LaTaNi$_{2}$Si$_{2}$ (space group P6$_{3}$/mmc) / r2SCAN / ΔH$_{f}$: -0.69 eV per atom
CoOs$_{3}$Si$_{4}$ (space group Im-3m) / r2SCAN / ΔH$_{f}$: -0.27 eV per atom
uranium borocarbide (space group I4$_{1}$/amd) / r2SCAN / ΔH$_{f}$: -0.50 eV per atom
Be2Ga2V6O20·H2O (space group P1) / r2SCAN / ΔH$_{f}$: -2.32 eV per atom
Rb5C6 (space group C2221) / r2SCAN+rVV10 / ΔH$_{f}$: 0.00 eV per atom
Ti$_{3}$W$_{3}$Re$_{3}$Pd (space group P4/mmm) / r2SCAN / ΔH$_{f}$: -0.32 eV per atom
Lu2I2Cl (space group C2/m) / optB86b-vdW / ΔH$_{f}$: -1.30 eV per atom
yttrium orthovanadate (space group I4$_{1}$/amd) / PBE0 / ΔH$_{f}$: -3.18 eV per atom
YCo4B2C (space group Cmmm) / r2SCAN / ΔH$_{f}$: -0.25 eV per atom
barium indium niobate (space group Fm-3m) / HSE06 / ΔH$_{f}$: -2.70 eV per atom
NaLa$_{2}$Th$_{2}$Pa (space group P-3m1) / r2SCAN / ΔH$_{f}$: 0.09 eV per atom
Zr$_{2}$MnGe$_{2}$ (space group P4/mbm) / r2SCAN / ΔH$_{f}$: -0.70 eV per atom
Mn(AsF6)2 (space group P21) / r2SCAN+U+rVV10 / ΔH$_{f}$: -2.43 eV per atom
HfW$_{8}$Al (space group P4/m) / r2SCAN / ΔH$_{f}$: 0.02 eV per atom
KNa$_{2}$Zr$_{5}$Ni$_{4}$Cu$_{2}$Sn$_{6}$ (space group P3m1) / r2SCAN / ΔH$_{f}$: -0.52 eV per atom
Ir$_{2}$Cd$_{3}$ (space group P4$_{1}$32) / r2SCAN / ΔH$_{f}$: 0.05 eV per atom